Simulation summary

Calculations on Cu3STaTe3 (R3m) with HSE06 yield a calculated VBM–CBM gap of 1.67 eV.